Simulation summary

According to r2SCAN+rVV10, the reaction O-H* + BCl3 + pyridine → O-BCl2* + pyridine·HCl (first ligand exchange) on (101)-oriented alpha-cristobalite SiO2 with a silanol number of 4.9 OH/nm2 (all single silanols) (1.63 nm² cell) (remark: the saddle covers only a later part of the step; so low a frequency is only rough) has an imaginary wavenumber of the transition state (lower limit) of 105 cm-1.
At the r2SCAN+rVV10 on rescaled rev-vdW-DF2 geometries level, O at a subsurface interstitial site of Si-terminated Mo3Si(110) (the most weakly bound atom of an adsorbed layer of 10.3 O atoms/nm² (7 per cell), with the others left on the surface, most stable site 2.15 to 4.3 Å deep) (remark: the same calculation in rev-vdW-DF2 missed its lab check on pure metals) shows an energy with respect to surface-adsorbed O of 3.26 eV.
At the ωB97M-V/C-PCM//B3LYP-D4 level, Si-C bond cleavage of the SiF3-CH2NH2 cluster by the OH⁻ anion in aqueous solution (pristine or plasma-exposed low-k film model) (3 further explicit waters, etchant at 1 mol/L, associative path) (remark: this method missed its lab check) shows a Δ‡G at 25 °C (greatest increase from the reactants or any preceding local minimum) of 114.5 kJ mol⁻¹ and a decadic logarithm of the Eyring–Polanyi rate per bond in s⁻¹ at 25 °C with etchant at 1 mol dm⁻³ of -7.3.
At the optB88-vdW//rev-vdW-DF2 level, Ni(iPr-amd)2 adsorbed on Ni/Si-terminated NiSi(111) precovered with 2.6 H per nm² (1.54 nm² cell, iPr-amd: N,N'-diisopropylacetamidinate) (remark: the same calculation in rev-vdW-DF2 missed its lab check on clean surfaces; the layer rearranges into a higher form than its reference, and a lower one may exist) shows an adsorption energy E_ads (negative = bound) of -3.78 eV.
According to PBEsol, a single Re adatom on Rh(110) (remark: the same calculation in r2SCAN+rVV10 missed its lab check on metal adatoms; one such structure, met by chance) has an adsorption energy from the free atom, once it has entered or rearranged the surface of -8.284 eV.
According to HSE06, scandium on the lanthanum site in A-lanthanum oxide (charge +1, spin 1/2, about Cs symmetry, nucleus: Sc with 4 O at 1.99 to 2.02 Å, part of the defect, 3.15 Å from the atom with the most spin) (remark: transition-metal guests' couplings missed their lab check) has a smallest-magnitude principal value of the ⁴⁵Sc hyperfine tensor of -7.87 MHz, a middle-magnitude principal ⁴⁵Sc HFCC of -8.61 MHz, a largest-magnitude principal value of the ⁴⁵Sc hyperfine tensor of -9.42 MHz and a ⁴⁵Sc hyperfine A_iso (core-polarization term) of 0.92 MHz.
At the PBEsol on HSE06 geometries level, chromium on the gallium site in cubic gallium phosphide (charge 0, spin 3/2, about C3v symmetry, nucleus: Cr with 4 P at 2.36 to 2.38 Å, part of the defect and with the most spin) (remark: not checked against measurements) shows a C_Q(⁵³Cr) of 26.8 MHz.
According to r2SCAN, ruthenium (Ru) (#225) (in tension along [110], other stresses relaxed) (remark: past the first instability in r2SCAN) has a Cauchy stress at 5% tensile strain of 21.0 GPa, a Cauchy stress at 7.5% tensile strain of 28.8 GPa, a Cauchy stress at 10% tensile strain of 34.5 GPa, a Cauchy stress at 12.5% tensile strain of 38.4 GPa, a Cauchy stress at 15% tensile strain of 39.9 GPa and a Cauchy stress at 17.5% tensile strain of 38.5 GPa.
At the r2SCAN level, polar orthorhombic (Pca21) Hf0.5Zr0.5O2 with Mg on 6.25% of the cation sites and Ta on 12.5% of the cation sites (stress-free, one quasi-random Hf13Zr13Ta4Mg2O64 cell) shows an average clamped static dielectric constant of 24.7, an ε_a at fixed strain (static, long axis) of 21.3, a static relative permittivity ε_r along the b axis at constant strain of 26.8 and an ε_c at fixed strain (static, polar axis) of 25.9.
According to PBEsol on r2SCAN geometries, Pd solute in tungsten disilicide (WSi2) (#139) (rich limits set by the pure elements or spontaneous vacancies, ignoring other compounds) (remark: not checked against measurements; may not be converged with the cell's size; this route is in doubt) has an equilibrium activation energy for diffusion by the interstitial mechanism, relative to its most stable site (W-rich limit) of 6.40 eV and an equilibrium activation energy for diffusion by the interstitial mechanism, relative to its most stable site (Si-rich limit) of 7.12 eV.
According to PBEsol on r2SCAN geometries, potassium diffusion by exchange with a vacancy in aluminum (Al) (#225) (on Al's site, paired with a vacancy of Al) (remark: the same calculation in r2SCAN missed its lab check on differences between solutes) has an activation energy of diffusion with equilibrium vacancies of 0.82 eV and an activation energy for diffusion with a frozen-in vacancy concentration of 0.13 eV.
According to PBEsol ΔSCF on r2SCAN geometries, an oxygen vacancy defect next to an oxygen vacancy defect in wurtzite beryllium oxide (#186) (charge -2, atom: Be with 2 O at 1.76 Å and 4 Be at 2.10 to 2.26 Å, 1.2 Å from the defect) (remark: such values missed their lab check, which had only other elements) has a Be 1s core-level shift (CLS) referenced to the ideal bulk crystal of -3.47 eV.
According to HSE06, La on Hf's site next to a vacancy of O in HfZrO4 (Pc) (polar orthorhombic phase, Hf and Zr in alternate (001) planes, charge -2, spin 1/2, on the O site with 2 Hf and 1 Zr at a mean 2.11 Å, about C1 symmetry, nucleus: Zr with 7 O at 2.00 to 2.29 Å, with the most spin) (remark: not checked against measurements) has a ⁹¹Zr nuclear quadrupole coupling constant (NQCC) of -30.5 MHz and an EFG asymmetry parameter η of 0.82.
At the rev-vdW-DF2 level, the dissociation of SiH3CH3* into SiH2CH3* and H* on the Si-terminated NiSi2(111) surface precovered with 15.6 Si atoms/nm² (1.15 nm² cell) shows a Si–H distance in the transition state, breaking bond of 1.79 Å, a TS imaginary mode frequency with a frozen slab (absolute value) of 525 cm-1, a net adsorbate charge at the transition state from Bader analysis of -0.22 e and a zero-point energy contribution to the forward activation barrier of -0.09 eV.
At the r2SCAN level, interstitial O near the interface of HfO2/SiO2 on Si(001) (0.8 Å into the Si from interface 1, the upper (001) face of Si against SiO2, bonded to 2 Si at charge 0, bonded to 2 Si at charge -2) (remark: one site in one model; the defect moves or rebonds away from this site; not converged with the cell's size; its depth differs with its charge; the same calculation in HSE06 missed its lab check) shows a (0/-2) charge transition level above the Si VBM of 0.70 eV.
At the r2SCAN with HSE06 band edges level, Mo on Zn's site in Zn2SnO4 (P4122) (on the 4a site with 6 O neighbours at a mean 2.13 Å, in the growth that favours it most, with chemical potentials relative to the elements of -0.86 eV for Mo and -0.48 eV for Zn) (remark: a lower state may be missing; an unsure finite-size correction; not checked against measurements) shows a formation energy at the VBM for charge state +4 of -6.47 eV and a formation energy at the VBM for charge state +3 of -5.72 eV.